Simulation summary

Crystal, Space group, System, Functional, Remark, Result
SnZnSSe, -, "Cd atom occupying a Zn lattice site (Cd_{Zn}) in a sheet, 1 of 9 replaced", HSE06, -, calculated largest energy gap near the Fermi level 2.515 eV; calculated electronic gap between occupied and empty levels 2.515 eV
Ti2GaC MAX phase, -, "Ag atom occupying a Ti lattice site (Ag_{Ti}), 1 of 16 replaced", LDA, -, electronic DOS in a window of about ±0.4 eV centered on the Fermi energy 0.495 states/eV per atom
Ti8C2N, C2/m, "(001) surface, 13.4 Å film", AM05, -, work function Φ 3.64 eV
In2Ga2PAs3, Amm2, -, r2SCAN, -, a 4.107 Å; cell length b 8.247 Å; unit cell dimension c 11.73 Å
Sc2IrCu, P4/mmm, -, r2SCAN, -, electronic DOS in a window of about ±0.4 eV centered on the Fermi energy 0.555 states/eV per atom
Ti2Nb2GaC3, P63/mmc, "Zr substituting for Ti, 25% Zr", PBEsol, -, electronic DOS in a window of about ±0.4 eV centered on the Fermi energy 0.449 states/eV per atom
TiNbNi2, Imma, -, r2SCAN, -, electronic DOS in a window of about ±0.4 eV centered on the Fermi energy 0.716 states/eV per atom; TiNi–NbNi mixing energy (P4/nmm endmembers as reference) -40.83 meV/atom
LaCuO3, R-3c, "Ba substituting for La, 1 in 8", HSEsol, -, electronic DOS in a window of about ±0.4 eV centered on the Fermi energy 0.156 states/eV per atom
Ta3W2Mo3, Immm, "(010) surface plane, film 9.0 angstroms in thickness", r²SCAN+SOC, -, work function Φ 4.70 eV
LiNbO2 (lithium niobite), P6_3/mmc, "Ni atom occupying a Li lattice site (Ni_{Li}), 1 of 8 replaced", r2SCAN, -, total spin moment per cell 0.999 μ_B; highest spin moment of any atom 1.102 μ_B
BaBiS2F, P4/nmm, "(100) surface, 10.3 Å film", HSE06, -, calculated lowest direct bandgap 0.664 eV
Cs2SrMgBi2, P-4m2, "neutral Bi self-interstitial (Bi_{i}), 24 atoms per supercell", HSE06, -, calculated largest energy gap near the Fermi level 0.315 eV; calculated electronic gap between occupied and empty levels 0.311 eV; total spin moment per cell 1 μ_B; highest spin moment of any atom 0.189 μ_B
KAgF5, C2/m, "(100) surface plane, film 4.2 angstroms in thickness", HSE06, doubtful: it includes the strain energy of another functional's geometry, γ_surf 0.06 J/m2
MgRhZn, I4/mmm, -, HSE06, -, calculated bandgap energy 0.00 eV
ZnSbI, Cmcm, "nanosheet, 1-layer-thick film", rVV10, -, energy of cleavage 0.29 J/m2
La2Pd2SiAs, P-6m2, "(11-20) surface plane, film 10.7 angstroms in thickness", PBEsol, -, work function Φ 3.77 eV